Q: What does revTPSS give for rhombohedral SnGeSTe [R3m]?
A: The ΔH_f is -0.27 eV per atom.

Task: estimate the GGA-PBE result for cubic Sr3SbCl3 [Pm-3m].
Answer: electron effective mass 0.42 m0

Q: What does PBE+U give for trigonal Rb2Bi2Mn2O7 [P-3m1]?
A: The net magnetization is 0.61 μB/atom.

Task: estimate the HSE06@PBE result for trigonal PbSi7C8 [P3m1].
Answer: calculated direct band gap 1.655 eV

Q: What does PBE+D3(BJ) give for monoclinic InSe [C2/m] (+3.6% biaxial strain in the (001) plane, other dimensions held)?
A: The lowest optical-branch frequency at the BZ center (negative for an imaginary mode) is 52.04 cm^-1.

Q: What does MACE-MPA-0 (machine-learned potential) give for orthorhombic SnSi2Ge3 [Imm2] (-2% uniaxial strain along [010])?
A: The volume is 23.6 Å³ per atom.

Q: What does r²SCAN give for trigonal VTaNbC3 [P3m1]?
A: The mean density of states in a window of roughly ±0.4 eV centred on E_F is 0.423 states/eV per atom.

Q: What does MACE-MPA-0 (machine-learned potential) give for face-centered cubic Au?
A: The shear modulus (VRH average) is 19.48 GPa, the E_VRH is 55.75 GPa, the elastic constant C11 is 151.0 GPa, the elastic constant C12 is 127.2 GPa, the elastic constant C44 is 27.16 GPa and the Poisson's ratio (Voigt–Reuss–Hill average) is 0.431.
Experimentally, it has a shear modulus of 29 GPa, a Young's modulus of 78 GPa (isotropic), a C11 of 191 GPa (fcc), a C12 of 163 GPa (fcc, 298 K), a C44 of 42 GPa (fcc) and a Poisson's ratio of 0.42 (fcc).